Within r²SCAN, V_O with added N near the a-Al<sub>2</sub>O<sub>3</sub>/a-InGaZnO<sub>4</sub> interface (5.1 Å into the a-Al<sub>2</sub>O<sub>3</sub> from interface 2) (remark: one site in one model; shallow levels aren't counted; includes a wider rearrangement of the stack) is found to have a lowest-formation-energy charge state with the Fermi level at the valence band edge of amorphous InGaZnO<sub>4</sub> of 4 e and a q(E<sub>F</sub> = E<sub>CBM</sub>), a-InGaZnO<sub>4</sub> of 0.00 e.

Within r2SCAN+rVV10, polar orthorhombic (Pca21) Hf0.5Zr0.5O2 with Ge on 3.12% of the cation sites and uncompensated vacancies on 3.12% of the O sites (stress-free, one quasi-random Zr16Hf15GeO62 cell, uniform polarization reversal with the polar and spacer layers swapping roles) is found to have an average displacement of the anions with respect to the cations of 0.524 angstrom and an anion effective charge Z<sub>eff</sub> averaged over its displacement of -2.06 e.

the MoSi<sub>2</sub> film grown by thermal ALD from sequential MoF<sub>6</sub> and SiH<sub>4</sub> exposures, in that order, on Si-terminated tetragonal-phase MoSi<sub>2</sub>(112) (doses: 10 Pa for 2 s then 100 Pa for 10 s, with 5 s purges) was studied in a mean-field microkinetic model on r2SCAN+rVV10//rev-vdW-DF2 (worse than guessing on published processes) (remark: this model missed its lab check; some by-products' volatility is assumed; saturation is unsure, as dense layers rebuild the surface; a dose's limit may be the assumed depth at some temperatures), where its lower limit of the ALD temperature window (scanned from 50 to 400 °C) equals 325 °C and its atomic layer deposition window, upper temperature (scanned 50–400 °C) equals 400 °C.

*MoF<sub>6</sub> + *H → *MoF<sub>5</sub> + *HF on Mo(111) was studied in harmonic transition-state theory on RPBE//rev-vdW-DF2 (remark: only an estimate, as no saddle converged; further bonds break past the saddle), where its log10 of the forward reaction rate per site in s⁻¹ at unit coverages and 200 °C equals 4.9, its log10 of the forward reaction rate per site in s⁻¹ at unit coverages and 300 °C equals 6.0, its log10 of the forward reaction rate per site in s⁻¹ at unit coverages and 400 °C equals 6.8 and its log₁₀(k_−1/s⁻¹), reverse step, per site with θ = 1 for each reacting adsorbate, T = 300 °C equals 6.7.

One H2O molecule in amorphous phase of Al<sub>2</sub>SiO<sub>5</sub> (deepest energy well in a single cell, centered 1.87 Å from the closest atom of the undisturbed matrix, with a closest contact of 1.39 Å between H and O) was studied in PBE0-D3(BJ) on r2SCAN+rVV10 geometries (remark: not checked against measurements; a learned potential made the glass; for the intact gas, which may also react with the glass), where its solution energy E<sub>sol</sub> (gas-phase reference, negative = bound) equals -1.39 eV.

Within HSE06-D3(BJ)//r2SCAN+rVV10 with a ωB97M-V cluster correction, the etch step H(g) → H (on its neighbour Si), with none of the surface's bonds parted (the first reaction of H• near the Si-Si back bond of (*Si)3SiCl) on Si(111), with one Cl on each top Si atom (1.15 nm² cell) (remark: not checked against measurements) is found to have an E<sub>ads</sub> before reaction (negative = bound) of 0.00 eV and an energy change from the separated reactants to the product of -0.16 eV.

A Zn atom (bonded to 4 O; 3.97 Å from the defect) at interstitial H (charge -1; as H on metal; nearest metals Zn at 1.6 Å, Zn at 1.7 Å, Ga at 2.8 Å, Zn at 3.3 Å and Ga at 3.3 Å) in amorphous 2:1:2 indium-gallium-zinc oxide was studied in r²SCAN (remark: such values missed their lab check; a learned potential made the glass; usually not the lowest form at this charge), where its ⁶⁷Zn quadrupole coupling constant (C_Q) equals -19.5 MHz and its electric field gradient asymmetry parameter equals 0.60.

A Zr<sub>In</sub> center in hexagonal InN (μ_Zr = -3.96 eV and μ_In = 0 eV, referenced to the elements) was studied in r2SCAN with HSE06 band edges (remark: an unsure finite-size correction; not checked against measurements), where its defect formation energy of the +1 charge state for E<sub>F</sub> at the valence band edge equals -1.25 eV and its midgap formation energy equals -0.92 eV.

Within HSE06, wurtzite AlN with Ga on 8.33% of the cation sites and Gd on 8.33% of the cation sites (stress-free, one quasi-random Al40Ga4Gd4N48 cell) (remark: the same calculation in r2SCAN+rVV10 missed its lab check) is found to have a piezoelectric coupling coefficient k<sub>t</sub>^2 of 7.0 %.

Within HSE06 (relaxed in HSE06), a-In-Ga-Zn-O (In:Ga:Zn = 10:1:1) containing an O_i defect (site whose q = 0 optimized structure is a peroxide, cation distances 2.28 and 2.28 Å (both In) for one O, 1.92 Å (Ga), 2.23 Å (In) and 2.60 Å (In) for the other) (remark: a learned potential made the glass; not checked against measurements, and a related check on crystals missed; one site in one model; includes a lasting rearrangement of the glass) is found to have an effective electron correlation energy (U) of -0.54 eV.

Within HISS, an Ag<sub>i</sub> center in monoclinic HfO<sub>2</sub> (spin magnetic moments of 0 and 1 μB in charge states +1 and 0, respectively) (remark: one charge is never the lowest (negative U); from an extrapolated curve; such values missed their lab check) is found to have a Franck–Condon shift d<sub>FC</sub> in charge state 0, from the geometry of charge state +1 of 1.00 eV and a HR factor, q = 0, starting at the q = +1 geometry of 27.

The reaction Al* + 3 F* + 3 HCOOH(g) → Al vacancy + Al(HCOO)3(g) + 3 HF(g) at a top Al atom (originally bonded to 4 F and 2 O) on amorphous AlOF (in a rebuilt form of the surface, 1.39 nm² cell) was studied in ωB97M-V//r2SCAN+rVV10 (remark: r2SCAN+rVV10 missed its lab check on which materials etch; one site of one small amorphous model), where its net reaction energy per atom removed equals 5.21 eV.

a free pair of neutral phosphorus and potassium atoms (lowest-lying state found, classical elastic scattering, repulsive part of the interaction, vs. relative kinetic energy) was studied in scalar-relativistic CCSD(T) (remark: not checked against measurements), where its momentum-transfer cross section at 100 eV equals 3.39 Å², its momentum-transfer cross section at 300 eV equals 1.91 Å², its momentum-transfer cross section at 1000 eV equals 0.815 Å² and its momentum-transfer cross section at 3000 eV equals 0.351 Å².

Within r2SCAN+rVV10, the reaction O-SiH3* + N2H4 → O-SiH2(NHNH2)* + H2 (co-reactant's ligand exchange; following O-H* + SiH3(NiPr2) → O-SiH3* + HNiPr2; the grafted Si is bonded to one O of the surface) on α-cristobalite SiO2(101) with 4.9 single silanols per nm² (1.63 nm² cell) is found to have a lower bound on the size of the imaginary frequency along the reaction coordinate at the TS of 733 cm⁻¹.

Within transition-state theory on r2SCAN+rVV10, tetrakis(dimethylamido)hafnium adsorbed on a full inhibitor layer of hexafluoroacetylacetone (enol) (bound by Hhfac + NH2* → C5HO2F6* + NH3; 1.7 per nm²), less one molecule per cell, on non-crystalline Si<sub>3</sub>N<sub>4</sub> with 4.3 surface NH<sub>2</sub> and 4.3 surface NH per square nanometer (1.16 nm² surface unit cell) (remark: not checked against measurements; one patch of a glass that a learned potential made; the slab has a lower form; with estimated vibrations) is found to have an Arrhenius desorption activation energy of the intact molecule at 250 °C of 0.93 eV, a log10 of the frequency factor for molecular desorption in s⁻¹ at 250 °C of 19.1, a 150 °C rate constant for desorption as the intact molecule, as log10(k/s⁻¹) of 8.0, a 250 °C rate constant for desorption as the intact molecule, as log10(k/s⁻¹) of 10.2 and a 350 °C rate constant for desorption as the intact molecule, as log10(k/s⁻¹) of 11.6.

Within rev-vdW-DF2, adsorbed CH<sub>3</sub>CC on the Ru/Si-terminated (110) surface of CsCl-type RuSi is found to have a net Bader charge of the adsorbate of -1.05 e, a ΔΦ upon adsorption (1 adsorbate per 0.97 nm²) of -0.53 eV and a highest harmonic wavenumber of the adsorbate of 3008 cm⁻¹.